Computed values

[r²SCAN] amorphous Ga₂O₃, O atom (bonded to 3 Ga; 2.10 Å from the defect) at an O vacancy holding two H (charge +2; as one H on metal and a hydroxyl; the missing O was bonded to 3 Ga; nearest metals Ga at 1.8 Å, Ga at 1.9 Å, Ga at 2.3 Å, Ga at 3.0 Å and Ga at 3.7 Å) (remark: not checked against measurements; a learned potential made the glass; without the cell's charged background, about 0.2 eV higher per unit of positive charge; with the core hole its sign may differ): initial-state O 1s binding-energy shift (relative to its element's mean in the defect-free film) = 0.69 eV, initial-state O 1s binding-energy shift (relative to the same atom without the defect) = 1.24 eV
[RPBE//rev-vdW-DF2] CHCC* on Al/Cu-terminated η2-CuAl(001), Miller indices in the b < c < a setting (remark: the same calculation in rev-vdW-DF2 missed its lab check): formation energy (against CH4(g) and H2(g)) = 5.69 eV
[HISS] an O vacancy with added H and F near the interface of GeO2 on Ge(001), 0.4 Å into the amorphous GeO2 from interface 1 (remark: one site in one model; not checked against measurements): passivation reaction energy (negative if exothermic) exchanging atoms with H2 molecules and F2 molecules (Fermi level at mid-gap of Ge) = -4.17 eV, passivation reaction energy (negative if exothermic) from HF (Fermi level at mid-gap of Ge) = -1.13 eV
[r2SCAN on r2SCAN+rVV10 geometries] bare wurtzite ZnO(10-10), surface Zn atom (bonded to 4 O; 1.1 Å below the adsorbate-free surface's top heavy atom) beside the adsorbed product of the step AlMe2* → AlMe* + Me* (earlier: AlMe3 monomer dissociates at its bond to Me), coverage 0.75 per nm² (remark: the product may have lower forms): Bader charge of Zn (ground state) = 1.23 e, Bader charge of Zn (with the core hole, counting its charge) = 1.81 e
[PBEsol on rescaled r2SCAN geometries] cobalt monosilicide [No. 198], B bound to the Si vacancy (remark: not checked against measurements): log10 of the vacancies per host atom needed to trap half of the B (100 °C) = -58.4, log10 of the vacancies per host atom needed to trap half of the B (400 °C) = -33.0, log10 of the vacancies per host atom needed to trap half of the B (800 °C) = -21.2
[r2SCAN+rVV10//rev-vdW-DF2] IrCp(CO)2 adsorbed on Ir(111) precovered with 5.6 NH per nm², 1.61 nm² cell (remark: the same calculation in rev-vdW-DF2 missed its lab check on clean surfaces; the layer rearranges into a lower form than its reference; the layer has a lower arrangement that the search missed; the search may have missed a lower arrangement of the layer): adsorption energy (negative if bound) = -2.94 eV
[GGA-PBEsol] wurtzite-type Zn₀.₆₇Mg₀.₃₃O with beryllium substituted on 4.17% of the cation sites, stress-free, one quasi-random Zn30Mg16Be2O48 cell, uniform polarization reversal through the layered hexagonal structure (remark: not checked against measurements): switching barrier = 69.8 meV per formula unit, energy of the reversed state relative to the start, with the dopants left in place = -1.1 meV per formula unit, spontaneous polarization (half the charge switched along c) = 83.7 μC/cm²
[GGA-PBEsol] 6-atom Bi cluster on the bare MgO(100) surface, unreacted with the surface (remark: the same calculation in r2SCAN+rVV10 missed its lab check; the flat form isn't level): energy of the heaped or upright form less the flat-lying form = -1.68 eV
[r2SCAN+rVV10] silicon-rich amorphous SiN:H network in which H makes up 13% of the atoms (Si₅₂N₅₆H₁₆ cell), reaction Si-H + NH3 → Si-NH2 + H2 of one molecule with one Si-H bond, at one 1.49 Å bond picked for a low product, with the attacked Si bonded to 1 H, 2 N and 1 Si, and the leaving H to 1 Si, with the molecule beside it, before it reacts (remark: the glass is a bond-switching model): distance from the attacked Si to the leaving H = 1.50 Å, distance from the attacked Si to the molecule's N = 3.61 Å, distance from the molecule's N to the transferred H = 1.02 Å, distance from the leaving H to the transferred H = 1.92 Å
[r²SCAN] copper dialuminide [No. 140], vacancy-assisted Pt migration, starting from Pt on Al's site and a vacancy of Al, whose lowest pair has Pt moved to Cu's site (remark: not checked against measurements; the host rearranges differently round the pair and the lone vacancy): solute-vacancy binding energy (positive if they attract) = 0.27 eV
[GGA-PBEsol] 8-formula-unit BaTiO₃ perovskite supercell with 2 Bi substituted for Ba and 2 Sc for Ti, one quasi-random cell, stress-free (remark: not checked against measurements): energy relative to 0.75 perovskite BaTiO3 + 0.25 perovskite BiScO3 = 54.9 meV per formula unit
[r2SCAN+rVV10] H-covered AlN(0001), neutral Sb atom on N's site, H on three top atoms in four, 1.00 nm² cell (remark: charges from the smooth valence density): Bader charge of the Sb atom (in the sixth atomic layer) = -2.10 e
[optB88-vdW//rev-vdW-DF2] reaction Ni(iPr-dad)2(g) + 19 O2(g) → Ni(s) + 12 CO2(g) + 4 HCN(g) + 14 H2O(g), iPr-dad: 1,4-diisopropyl-1,4-diazabutadiene (remark: this method missed its lab check, putting depositions too far uphill): electronic reaction energy = -71.19 eV, reaction free energy with each gas at 1 bar (200 °C) = -78.46 eV, reaction free energy with each gas at 1 bar (300 °C) = -79.95 eV, reaction free energy with each gas at 1 bar (400 °C) = -81.44 eV
[BEEF-vdW on rev-vdW-DF2 geometries] bare m-WO₃(001) surface, ordered monolayer of the carboxylic acid C12H25NO2 (R-COOH → RCOO* + H*, R = 11-aminoundecyl, H* on a surface anion) (remark: this kind of calculation missed its lab check; at one density or more, protons moved, so the layer isn't quite the equation's product): packing density with the lowest energy per molecule (out of 1.84 and 3.69) = 3.69 molecules/nm²
[PBEsol on rescaled r2SCAN geometries] rhodium metal [No. 225], defect pair of interstitial oxygen and off-center fluorine substituting for rhodium, 108-site supercell, 3.93 Å apart, sharing 1 host neighbour, F beside 1 Rh, O beside 4 Rh (remark: not checked against measurements; may include binding to the vacancy beside F; the interaction reaches far, so further shells and periodic images may matter): binding energy (positive if they attract) = 0.398 eV
[GGA-PBEsol] 2D SiGeSe₂ (SnS prototype), top Si+Se, bottom Ge+Se, in a form with the polar displacement turned along the zigzag axis, on the polar form's lattice (remark: not checked against measurements; the gap closes, so it's sensitive to the k-mesh): energy relative to the polar form = 44.40 meV per 4-atom cell
[RPBE on r2SCAN+rVV10 geometries] one In atom on free-standing pristine monolayer WSe₂ in the 1H phase, under 2% biaxial tension (remark: the same calculation in r2SCAN+rVV10 missed its lab check): binding energy (at its deepest site, against the free atom, positive if bound) = 0.33 eV, energy relative to the free atom (at the transition state for passing through) = 4.52 eV
[r2SCAN+rVV10//rev-vdW-DF2] the reaction CHCHCCCH* → C2H2* + CHCC* on Co/Si-terminated CoSi2(110) (remark: not checked against measurements; the surface itself rearranges): reaction energy (each species adsorbed separately) = -0.20 eV
[optB86b-vdW on r2SCAN geometries] zirconium diboride [No. 191], Pt_Zr, rich limits set by the pure elements or spontaneous vacancies, ignoring other compounds (remark: not checked against measurements; may not be converged with the cell's size): solution energy (Zr-rich, Pt from bulk Pt) = 5.52 eV, solution energy (B-rich, Pt from bulk Pt) = 2.36 eV
[r²SCAN] c-indium(III) oxide, (N_O + Hf_In) complex, charge 0, on the In site with 6 O at 2.13 to 2.23 Å (remark: such values missed their lab check, which had only other elements): initial-state In 3d binding-energy shift from the perfect crystal (mean over 2 atoms 2.6 Å from the defect's centre) = -0.14 eV, initial-state In 3d binding-energy shift from the perfect crystal (one atom 2.9 Å from the defect's centre) = -0.20 eV, initial-state In 3d binding-energy shift from the perfect crystal (one atom 3.5 Å from the defect's centre) = 0.05 eV, initial-state In 3d binding-energy shift from the perfect crystal (one atom 3.8 Å from the defect's centre) = 0.07 eV, initial-state In 3d binding-energy shift from the perfect crystal (one atom 5.1 Å from the defect's centre) = -0.12 eV
[r2SCAN+rVV10] unsupported 6-cation-layer ZrO₂ (101) slab cleaved from the tetragonal P42/nmc phase, indexed on a 3.6 × 3.6 × 5.2 Å cell, with 2 H2O taken up on each face, doped with 2 La for Zr and 1 O vacancy per 45 Å² cell, dopants in the middle layers (remark: not checked against measurements; sensitive to the arrangement of H): magnitude of the change on doping in the vacuum-level step = 0.19 eV
[r2SCAN+rVV10 with HSE06 band edges] cristobalite-like germanium diselenide [No. 122], Mnᵢ, in the growth that favours it most, with chemical potentials relative to the elements of -1.57 eV for Mn (remark: a lower state may be missing; not checked against measurements): formation energy with Fermi level at valence band top (charge +2) = -0.97 eV, formation energy with Fermi level at valence band top (charge +1) = 0.41 eV, formation energy with Fermi level at valence band top (charge 0) = 1.64 eV, formation energy with Fermi level at valence band top (charge -1) = 3.60 eV, formation energy with Fermi level at valence band top (charge -2) = 5.54 eV, formation energy with Fermi level at valence band top (charge -3) = 7.85 eV
[r2SCAN with semicore states] amorphous In-Zn-O with In:Zn = 1:5, Zn atom (bonded to 4 O at 1.91 to 2.05 Å), defect-free, quenched sample 5 (remark: such values missed their lab check; a learned potential made the glass): quadrupole coupling C_Q of ⁶⁷Zn = 29.2 MHz
[G0W0@ωB97X-D3(BJ)//ωB97X-D3(BJ)] gaseous HfF4(NHMe2), name: (dimethylamine)tetrafluorohafnium (remark: not checked against measurements): binding energy of occupied level 13 (counted from the highest, with levels of like energy grouped) = 22.4 eV, binding energy of occupied level 14 (counted from the highest, with levels of like energy grouped) = 24.2 eV, binding energy of occupied level 15 (counted from the highest, with levels of like energy grouped) = 29.9 eV, binding energy of occupied level 16 (counted from the highest, with levels of like energy grouped) = 35.2 eV, binding energy of occupied level 17 (counted from the highest, with levels of like energy grouped) = 35.9 eV
[rev-vdW-DF2] single Rh_Al defect 1.1 Å beneath the Al-terminated Al₃Ta(110) surface (remark: this method missed its lab check on pure metals): substitution energy (Rh taken from solid Rh, Al returned to solid Al) = -0.16 eV, segregation energy (from the like site 4.0 Å deep, negative if this site is favored) = -0.87 eV
[HSE] oxygen vacancy with incorporated hydrogen near the interface between amorphous SiO₂ and the amorphous InGaZnO₄ beneath it, 5.6 Å into the amorphous SiO2 from interface 2 (remark: one site in one model): net spin moment (charge state 0) = 1 μB, length of the H atom's shortest bond, to Si (charge state 0) = 1.442 Å, intrinsic atomic orbital (IAO) charge of the H atom (charge state 0) = -0.16 e, largest Hirshfeld spin of one atom, on Si (charge state 0) = 0.70 μB
[rev-vdW-DF2//r2SCAN+rVV10] β-ZrF₄(100) + 1 ZrF₄ unit, reaction Zr(CF3COO)2* + F* + CF3COOH(g) → Zr(CF3COO)3* + HF(g) at the added Zr atom (originally bonded to 6 F), 1.54 nm² cell (remark: not checked against measurements): reaction energy of the ligand's uptake = -0.04 eV
[DD-PBE0 on HSE06 geometries] theta-aluminum oxide, (Hᵢ + N_O) complex, charge +1, spin 1/2, on the O site with 3 Al at a mean 1.79 Å, about C1 symmetry, nucleus: Al with 3 O at 1.75 to 1.79 Å and 1 N at 1.83 Å, 1.83 Å from the atom with the most spin (remark: this charge is never the stable one; the isotropic part lacks core polarization): isotropic ²⁷Al hyperfine coupling a = -34.7 MHz, axial ²⁷Al hyperfine coupling b (A∥ = a + 2b) = -0.78 MHz
[r2SCAN with semicore states] amorphous In-Ga-Zn oxide (In:Ga:Zn = 2:1:3), O atom (bonded to 3 In and 1 Zn at 1.97 to 2.25 Å), defect-free, quenched sample 4 (remark: such values missed their lab check; a learned potential made the glass): quadrupole coupling C_Q of ¹⁷O = -2.43 MHz
[r2SCAN+rVV10] polar orthorhombic (Pca21) ZrO2 with Tb on 12.5% of the cation sites and compensating vacancies on 3.12% of the O sites, stress-free, one quasi-random Zr28Tb4O62 cell, single domain, axis 1 the long one and 3 along the polarization as counted from fluorite (remark: a more distorted form of the stress-free polar phase is lower): clamped-ion piezoelectric constant e33 = 0.54 C/m², internal-strain part of the piezoelectric constant e33 = -1.65 C/m², clamped-ion elastic constant C33 = 412 GPa
[HSE] cubic gallium arsenide, (Hᵢ + B_Ga) complex, charge 0, spin 1/2, about C3v symmetry, nucleus: Ga with 4 As at 2.45 Å, 6.59 Å from the atom with the most spin, mean of 3 alike (remark: the isotropic part lacks core polarization): isotropic ⁶⁹Ga hyperfine coupling a = 24.8 MHz, axial ⁶⁹Ga hyperfine coupling b (A∥ = a + 2b) = 1.14 MHz
[r2SCAN on r2SCAN+rVV10 geometries] m-Hf₀.₅Zr₀.₅O₂ (001) slab in vacuum (P21/c, 6 cation layers), Hf and Zr in alternate planes, 2×1 cell, bare, doped with 2 Y for Hf and 1 O vacancy per 53 Å² cell, dopants in the second cation layer at the face with the lower vacuum level before doping (remark: not checked against measurements): solution energy (taking up bixbyite Y2O3 and giving off monoclinic HfO2) = 0.520 eV per Y, change on doping in the vacuum-level step (face with the higher vacuum level before doping minus face with the lower vacuum level before doping) = -0.60 eV